Calculated properties

Task: estimate the HSE result for the yttrium gallium copper oxide YGa2Cu3O6 (C2/m).
Answer: E_mix (ref. YCuO2 and GaCuO2, both R-3m) 54.24 meV atom⁻¹

Task: estimate the HSE result for the yttrium gallium copper oxide Y2GaCu3O6 (C2/m) (remark: doubtful: the cell and its end members may not have kept one structure).
Answer: E_mix (ref. YCuO2 and GaCuO2, both R-3m) 57.87 meV atom⁻¹